DFT results

Compound; Symmetry; System; Functional; Remark; Result; experimental value
CdThNAs; R-3m, no. 166; -0.75% strain applied along the [11-20] axis; SevenNet-0+D3(BJ) (machine-learned potential); -; "strain energy 0.282 meV atom⁻¹; σ (uniaxial, tension positive) -0.601 GPa"; -
VCsTe2; C2/c, no. 15; -; vdW-DF-cx; doubtful: it includes the strain energy of another functional's geometry; E_f -0.55 eV/atom; -
rocksalt zinc oxide; Fm-3m, no. 225; +1% axial strain along [001] at fixed cross-section; LDA; -; calculated minimum vertical band gap 2.540 eV; unstrained ZnO (wurtzite, P63mc): band gap = 3.37 eV (bulk)
nickel carbodiimide; P-6m2, no. 187; -; PET-OMat-S (machine-learned potential); -; E_f 0.18 eV/atom; -
ordered PtSn0.25Si0.75S; P1, no. 1; -; r2SCAN; -; E_f -0.76 eV/atom; -
ordered Hg0.75Cd0.25Se; R3m, no. 160; -; LDA; doubtful: it includes the strain energy of another functional's geometry; E_f -0.26 eV/atom; -
Tl2Ga2AlAs5; R3m; -; PBEsol; -; "stiffness matrix element C33 114.0 GPa; stiffness matrix element C44 26.66 GPa; Hill-averaged Poisson ratio 0.282; speed of sound (longitudinal, polycrystalline) 3.987 km s⁻¹; transverse acoustic velocity v_T in polycrystalline form 2.197 km s⁻¹; Θ_D (elastic) 247.4 K"; -
InYSe3; R3c, no. 161; -; r²SCAN+D3(BJ); -; hole effective mass m_h* harmonically averaged over directions 0.751 m₀; -